Simulation summary

According to evGW0, C6H10S [C2/c] has a theoretical electronic band gap of 6.95 eV.